{"formula": "Ag(110)/1L-GaS", "xc": "r²SCAN+rVV10 with HSE06 band edges", "remark": "this method failed a lab check: a barrier's change between two contacts, against spectra", "n-type Schottky barrier height [eV]": 0.395, "p-type Schottky barrier height [eV]": 2.88}
{"formula": "amorphous SiO2/Os3Au interface", "xc": "r²SCAN", "remark": "a learned potential made the glass", "effective work function [eV]": 4.532, "electrode work function (WF) after interface cleavage [eV]": 4.765, "unrelaxed work of separation [J/m²]": 0.248}